Calculated properties

Crystal; Space group; Functional; Polycrystalline shear wave velocity [km/s]; Debye temperature derived from elastic moduli [K]
V2RuIrRh8; C2/m; r2SCAN; 3.644; 505.2
orthorhombic Pd2Pt2La4As3P; Imm2, #44; MACE-MPA-0 (machine-learned potential); 1.979; 234.2
triclinic GaAlRb2Se3S; P1, #1; PET-MAD-S 1.6 (machine-learned potential); 1.547; 162.9
monoclinic AlGa2AsSe3; Cm, #8; PBEsol; 2.313; 264.7
triclinic Ag2Cu2PdNi7; P1, #1; EAM (force field); 1.911; 274.8
monoclinic BiHf2Sb5; Cm, #8; PET-OMat-S (machine-learned potential); 1.684; 190.2
rhombohedral Al8Pd7Ni; R3, #146; MACE-MPA-0 (machine-learned potential); 2.976; 407.1
orthorhombic HgBa2AsP; Cmc2_1, #36; MACE-MPA-0 (machine-learned potential); 1.721; 179.1
orthorhombic MoVNbSi; Ama2, #40; HSE06; 3.958; 538.6
monoclinic NiCoCr16; C2/m, #12; MEAM (force field); 3.900; 566.5
orthorhombic Zn3Ni6VTa2; Cmmm, #65; PET-OMat-S (machine-learned potential); 2.577; 367.4
Cd4ZnHgS3Te3; Cm; Stillinger-Weber (force field); 2.028; 222.0
Cd4As7P; P1; SevenNet-l3i5 (machine-learned potential); 1.576; 173.9
Al5InPAs5; R3; PET-OMAD-S+D3(BJ) (machine-learned potential); 2.902; 341.4
monoclinic AuCuNi6Hf8; Cm, #8; PET-OMat-S (machine-learned potential); 1.872; 245.0
orthorhombic Zn4Pd3AgBa2; C222, #21; PBEsol; 1.274; 156.5